| formula | space group | theory | result |
|---|---|---|---|
| K2SrCaF6 | P21/c | r2SCAN | potassium 3p occupation number per atom 6.0; K 3p-band center vs. VBM (occupied states) -9.41 eV; fluorine 2p occupation number per atom 5.8; F 2p-band center vs. VBM (occupied states) -0.50 eV |
| In₃Ga₂Sn₄ | #15 | r2SCAN | indium 5s occupation number per atom 1.3; centre of gravity of the occupied In 5s states with respect to the Fermi energy -4.88 eV; indium 5p occupation number per atom 1.7; centre of gravity of the occupied In 5p states with respect to the Fermi energy -3.40 eV; gallium 4s occupation number per atom 1.2; centre of gravity of the occupied Ga 4s states with respect to the Fermi energy -5.90 eV |
| Zr₂VAl | #123 | r2SCAN | zirconium 4d occupation number per atom 3.2; centre of gravity of the occupied Zr 4d states with respect to the Fermi energy -1.83 eV; vanadium 3d occupation number per atom 3.8; centre of gravity of the occupied V 3d states with respect to the Fermi energy -1.55 eV; aluminum 3p occupation number per atom 2.4; centre of gravity of the occupied Al 3p states with respect to the Fermi energy -2.46 eV |
| Mn₂As₃ | #167 | r2SCAN | manganese 3d occupation number per atom 5.7; centre of gravity of the occupied Mn 3d states with respect to the Fermi energy -2.95 eV; arsenic 4s occupation number per atom 1.7; centre of gravity of the occupied As 4s states with respect to the Fermi energy -11.08 eV; arsenic 4p occupation number per atom 3.6; centre of gravity of the occupied As 4p states with respect to the Fermi energy -3.21 eV |
| CaFe₆Ge₆ | #71 | r2SCAN | iron 3d occupation number per atom 6.8; centre of gravity of the occupied Fe 3d states with respect to the Fermi energy -2.82 eV; germanium 4s occupation number per atom 1.5; centre of gravity of the occupied Ge 4s states with respect to the Fermi energy -9.18 eV; germanium 4p occupation number per atom 3.1; centre of gravity of the occupied Ge 4p states with respect to the Fermi energy -3.88 eV |
| C₃H₉N₉O | #4 | r2SCAN+rVV10 | nitrogen 2p occupation number per atom 3.7; N 2p-band center vs. VBM (occupied states) -5.00 eV |
| YMg2Al6 | P6/mmm | r2SCAN | yttrium 4d occupation number per atom 2.5; centre of gravity of the occupied Y 4d states with respect to the Fermi energy -2.21 eV; aluminum 3p occupation number per atom 2.4; centre of gravity of the occupied Al 3p states with respect to the Fermi energy -3.24 eV |
| KAmHP₃O₁₀ | #2 | r2SCAN | potassium 3p occupation number per atom 6.0; K 3p-band center vs. VBM (occupied states) -12.87 eV; americium 6d occupation number per atom 1.1; Am 6d-band center vs. VBM (occupied states) -5.36 eV; americium 5f occupation number per atom 6.2; Am 5f-band center vs. VBM (occupied states) -0.44 eV |
| Zr₂NiCu₃Si₄ | #115 | r2SCAN | zirconium 4d occupation number per atom 3.3; centre of gravity of the occupied Zr 4d states with respect to the Fermi energy -2.75 eV; nickel 3d occupation number per atom 8.9; centre of gravity of the occupied Ni 3d states with respect to the Fermi energy -2.47 eV; copper 3d occupation number per atom 9.7; centre of gravity of the occupied Cu 3d states with respect to the Fermi energy -4.33 eV |
| Sc₂BrCl₂ | #12 | r2SCAN+rVV10 | scandium 3d occupation number per atom 1.7; Sc 3d-band center vs. VBM (occupied states) -2.20 eV; bromine 4p occupation number per atom 5.3; Br 4p-band center vs. VBM (occupied states) -4.99 eV; chlorine 3p occupation number per atom 5.5; Cl 3p-band center vs. VBM (occupied states) -5.35 eV |
| Ca₂H₃Cl | #164 | r2SCAN | hydrogen 1s occupation number per atom 1.7; H 1s-band center vs. VBM (occupied states) -3.77 eV; chlorine 3p occupation number per atom 5.8; Cl 3p-band center vs. VBM (occupied states) -5.85 eV |
| AcSbF₈ | #11 | r2SCAN | antimony 5p occupation number per atom 0.8; Sb 5p-band center vs. VBM (occupied states) -4.85 eV; fluorine 2p occupation number per atom 5.6; F 2p-band center vs. VBM (occupied states) -2.22 eV |
| TiAuIn | #194 | r2SCAN | titanium 3d occupation number per atom 2.9; centre of gravity of the occupied Ti 3d states with respect to the Fermi energy -1.52 eV; gold 5d occupation number per atom 9.5; centre of gravity of the occupied Au 5d states with respect to the Fermi energy -5.43 eV; indium 5s occupation number per atom 1.3; centre of gravity of the occupied In 5s states with respect to the Fermi energy -6.49 eV |
| Sc₄GePSe₂ | #10 | r2SCAN | scandium 3d occupation number per atom 1.8; centre of gravity of the occupied Sc 3d states with respect to the Fermi energy -3.03 eV; germanium 4s occupation number per atom 1.4; centre of gravity of the occupied Ge 4s states with respect to the Fermi energy -8.71 eV; germanium 4p occupation number per atom 3.4; centre of gravity of the occupied Ge 4p states with respect to the Fermi energy -2.14 eV |
| K₄As₂O₅ | #8 | r2SCAN | potassium 3p occupation number per atom 6.0; K 3p-band center vs. VBM (occupied states) -12.82 eV; arsenic 4s occupation number per atom 1.2; As 4s-band center vs. VBM (occupied states) -7.19 eV; arsenic 4p occupation number per atom 1.9; As 4p-band center vs. VBM (occupied states) -3.55 eV |
| Mg₂VRh₃ | #65 | r2SCAN | vanadium 3d occupation number per atom 3.7; centre of gravity of the occupied V 3d states with respect to the Fermi energy -2.95 eV; rhodium 4d occupation number per atom 8.6; centre of gravity of the occupied Rh 4d states with respect to the Fermi energy -2.94 eV |
| TaNi4Zn5 | P4/mmm | r2SCAN | tantalum 5d occupation number per atom 4.5; centre of gravity of the occupied Ta 5d states with respect to the Fermi energy -2.20 eV; nickel 3d occupation number per atom 9.1; centre of gravity of the occupied Ni 3d states with respect to the Fermi energy -1.82 eV; zinc 3d occupation number per atom 10; centre of gravity of the occupied Zn 3d states with respect to the Fermi energy -7.42 eV |
| Ag₂Zn₅Ga | #107 | r2SCAN | silver 4d occupation number per atom 9.8; centre of gravity of the occupied Ag 4d states with respect to the Fermi energy -5.74 eV; zinc 3d occupation number per atom 10; centre of gravity of the occupied Zn 3d states with respect to the Fermi energy -8.15 eV; gallium 4s occupation number per atom 1.6; centre of gravity of the occupied Ga 4s states with respect to the Fermi energy -6.84 eV |
| LiGeTe₂ | #2 | r2SCAN+rVV10 | germanium 4s occupation number per atom 1.4; Ge 4s-band center vs. VBM (occupied states) -9.26 eV; germanium 4p occupation number per atom 2.5; tellurium 5s occupation number per atom 1.8; Te 5s-band center vs. VBM (occupied states) -10.65 eV; tellurium 5p occupation number per atom 4.5 |
| NiRu₃As₈ | #10 | r2SCAN | nickel 3d occupation number per atom 8.8; centre of gravity of the occupied Ni 3d states with respect to the Fermi energy -2.98 eV; ruthenium 4d occupation number per atom 7.3; centre of gravity of the occupied Ru 4d states with respect to the Fermi energy -3.12 eV; arsenic 4s occupation number per atom 1.7; centre of gravity of the occupied As 4s states with respect to the Fermi energy -11.66 eV |
| CaMg(HAsO₄)₂·2H₂O | #2 | r2SCAN+rVV10 | oxygen 2p occupation number per atom 5.1; O 2p-band center vs. VBM (occupied states) -2.29 eV |
| Zn2AsAt | I-42d | r2SCAN+rVV10 | astatine 6p occupation number per atom 5.5; At 6p-band center vs. VBM (occupied states) -2.75 eV |
| MnFe2Ir | P4/mmm | r2SCAN | manganese 3d occupation number per atom 5.5; centre of gravity of the occupied Mn 3d states with respect to the Fermi energy -3.55 eV; iron 3d occupation number per atom 6.7; centre of gravity of the occupied Fe 3d states with respect to the Fermi energy -2.95 eV; iridium 5d occupation number per atom 8.2; centre of gravity of the occupied Ir 5d states with respect to the Fermi energy -3.44 eV |
| Cr₅Ir₆Si | #71 | r2SCAN | chromium 3d occupation number per atom 4.9; centre of gravity of the occupied Cr 3d states with respect to the Fermi energy -2.21 eV; iridium 5d occupation number per atom 8.0; centre of gravity of the occupied Ir 5d states with respect to the Fermi energy -3.41 eV; silicon 3p occupation number per atom 2.9; centre of gravity of the occupied Si 3p states with respect to the Fermi energy -5.29 eV |
| Hf₃Bi | #63 | r2SCAN | hafnium 5d occupation number per atom 3.1; centre of gravity of the occupied Hf 5d states with respect to the Fermi energy -1.66 eV; bismuth 6s occupation number per atom 1.6; centre of gravity of the occupied Bi 6s states with respect to the Fermi energy -11.81 eV; bismuth 6p occupation number per atom 3.5; centre of gravity of the occupied Bi 6p states with respect to the Fermi energy -3.64 eV |
| Ba2ZnBi2 | Ibam | r2SCAN+rVV10 | bismuth 6p occupation number per atom 4.8; Bi 6p-band center vs. VBM (occupied states) -1.65 eV |
| Ba₃Au₃As₂ | #63 | r2SCAN+rVV10 | arsenic 4p occupation number per atom 4.5; centre of gravity of the occupied As 4p states with respect to the Fermi energy -2.33 eV |
| Sc₄Ru₂CuGa | #166 | r2SCAN | gallium 4s occupation number per atom 1.2; centre of gravity of the occupied Ga 4s states with respect to the Fermi energy -6.90 eV; gallium 4p occupation number per atom 2.6; centre of gravity of the occupied Ga 4p states with respect to the Fermi energy -2.47 eV |
| C₁₈H₁₆N₂ | #2 | r2SCAN+rVV10 | carbon 2p occupation number per atom 2.8; C 2p-band center vs. VBM (occupied states) -4.98 eV; hydrogen 1s occupation number per atom 0.7; H 1s-band center vs. VBM (occupied states) -5.81 eV; nitrogen 2p occupation number per atom 3.3; N 2p-band center vs. VBM (occupied states) -3.55 eV |
| Sc6InAs2Se3 | C2/m | r2SCAN | arsenic 4s occupation number per atom 1.6; centre of gravity of the occupied As 4s states with respect to the Fermi energy -11.52 eV; arsenic 4p occupation number per atom 4.1; centre of gravity of the occupied As 4p states with respect to the Fermi energy -3.37 eV; selenium 4p occupation number per atom 4.8; centre of gravity of the occupied Se 4p states with respect to the Fermi energy -4.78 eV |
| AgGaAl₄ | #13 | r2SCAN | aluminum 3p occupation number per atom 2.1; centre of gravity of the occupied Al 3p states with respect to the Fermi energy -4.43 eV |
| Ni(N₂H₅)₂(SO₄)₂ | #2 | r2SCAN+U+rVV10 | nickel 3d occupation number per atom 8.2; Ni 3d-band center vs. VBM (occupied states) -2.45 eV; nitrogen 2p occupation number per atom 3.8; N 2p-band center vs. VBM (occupied states) -6.74 eV; hydrogen 1s occupation number per atom 0.4; H 1s-band center vs. VBM (occupied states) -7.43 eV |